Calculated properties

[HSE] MgZnIn, (11-20) slab, thickness t ≈ 9 Å: vacuum work function = 4.10 eV
[r²SCAN] LaBiO4 (I41/a): me* = 0.48 m₀
[GGA-PBEsol] alpha-Cu3V2O8 (P-1), (001) surface, 12.1 Å film (remark: doubtful): surface energy per unit area = 0.40 J m⁻²
[DD-r²SCANH] lanthanum(III) hydride (No. 194): computed energy band gap = 1.60 eV; vs expt.: LaH3 (Fm-3m): optical gap = 1.87 eV
[r²SCAN] Na3FeSiCO7 (No. 11) (remark: not the ground state): calculated density = 3.075 g/cm^3, mean distance to the closest neighbouring atom = 1.698 Å, a = 5.138 Å, cell length b = 6.514 Å, c = 8.936 Å, cell angle beta (conventional cell) = 90.19 °
[MACE-MPA-0+D3(BJ) (machine-learned potential)] stannic sulfide (No. 12): volume per atom = 22.2 Å3/atom
[r²SCAN] CaCu6O8 (No. 225), neutral V_Cu defect, 30-atom host supercell: N(E) within ~0.4 eV of EF = 0.409 states/eV per atom
[HSE] MnNi2Zn (Fm-3m): computed energy band gap = 0.00 eV